Calculated properties

[r2SCAN] orthorhombic RhCuAl2(110) surface (space group Cmme): γ_surf = 1.69 J/m²